First-principles data

the gas-phase dissociative electron attachment e⁻ + Co(NO) → Co + NO⁻ by PBE0-D3(BJ)//ωB97X-D3(BJ) (remark: not checked against measurements; the double hybrid and the other functionals disagree; a ground state's spin is unsure; lacks the spin-orbit correction) → thermochemical threshold Eth(0 K) 1.11 eV
the gas-phase dissociative ionization e⁻ + SnCl(OH)3 → SnCl(OH)2⁺ + OH + 2 e⁻ by ωB97M-V//ωB97X-D3(BJ) (remark: not checked against measurements) → thermochemical threshold Eth(0 K) 11.97 eV
the gas-phase ion-pair formation e⁻ + GaCl(AsH3) → GaCl⁻ + AsH3⁺ + e⁻ by CCSD(T)//ωB97X-D3(BJ) (remark: not checked against measurements) → thermochemical threshold Eth(0 K) 9.59 eV
gas-phase dissociative electron attachment e⁻ + Ga(OEt) → Ga⁻ + OEt by CCSD(T)//ωB97X-D3(BJ) (remark: not checked against measurements; an atom's spin-orbit lowering may be too small; a structure keeps a stray imaginary mode) → thermochemical threshold Eth(0 K) 3.88 eV
the gas-phase ion-pair formation e⁻ + NHCl → NH⁺ + Cl⁻ + e⁻ by B2GP-PLYP-D3(BJ)//ωB97X-D3(BJ) (remark: not checked against measurements; a ground state's spin is unsure) → thermochemical threshold Eth(0 K) 12.53 eV
Fe(C₄H₆)⁻ + CO⁺ ion-pair channel of gas-phase Fe(C₄H₆)(CO) under electron impact, ligand: butadiene by PBE0-D3(BJ)//ωB97X-D3(BJ) (remark: not checked against measurements; a ground state's spin is unsure) → thermochemical threshold Eth(0 K) 15.15 eV
the gas-phase dissociative electron attachment e⁻ + TaF2Cl2 → TaFCl2 + F⁻ by ωB97M-V//ωB97X-D3(BJ) (remark: not checked against measurements; a ground state's spin is unsure; spin-contaminated) → thermochemical threshold Eth(0 K) 2.44 eV
the gas-phase dissociative electron attachment e⁻ + ZrF3(OH) → ZrF3⁻ + OH by B2GP-PLYP-D3(BJ)//ωB97X-D3(BJ) (remark: not checked against measurements) → thermochemical threshold Eth(0 K) 4.54 eV
gas-phase dissociative electron attachment e⁻ + Ru(EtCp)Me(CO)2 → Ru(EtCp)(CO)2 + CH3⁻ by r²SCAN-D4//ωB97X-D3(BJ) (remark: not checked against measurements) → thermochemical threshold Eth(0 K) 2.28 eV
the gas-phase dissociative electron attachment e⁻ + InF(NH2)2 → InF(NH2)⁻ + NH2 by B2GP-PLYP-D3(BJ)//ωB97X-D3(BJ) (remark: not checked against measurements) → thermochemical threshold Eth(0 K) 0.52 eV
reaction CCl₂(g) + e⁻ → CCl⁻(g) + Cl(g) by r²SCAN-D4//ωB97X-D3(BJ) (remark: not checked against measurements) → thermochemical threshold Eth(0 K) 1.99 eV
SbI₂ + I⁻ channel of DEA to gaseous SbI₃ by ωB97M-V//ωB97X-D3(BJ) (remark: not checked against measurements) → thermochemical threshold Eth(0 K) -1.00 eV
the gas-phase dissociative electron attachment e⁻ + MgCl(NCO) → MgCl + NCO⁻ by r²SCAN-D4//ωB97X-D3(BJ) (remark: not checked against measurements) → thermochemical threshold Eth(0 K) 1.20 eV
dipolar dissociation (DD) channel e⁻ + ZnCl(NH₂) → Cl⁻ + [Zn(NH₂)]⁺ + e⁻ (gas phase) by CCSD(T)//ωB97X-D3(BJ) (remark: not checked against measurements) → thermochemical threshold Eth(0 K) 9.08 eV
gas-phase ion-pair formation e⁻ + GaMe(OSiH3) → GaMe⁺ + SiH3O⁻ + e⁻ by PBE0-D3(BJ)//ωB97X-D3(BJ) (remark: not checked against measurements) → thermochemical threshold Eth(0 K) 7.75 eV
gas-phase dissociative electron attachment e⁻ + Ru(C4H6)(CO)3 → Ru(CO)3⁻ + 1,3-C4H6, ligand: butadiene by ωB97M-V//ωB97X-D3(BJ) (remark: not checked against measurements) → thermochemical threshold Eth(0 K) 1.19 eV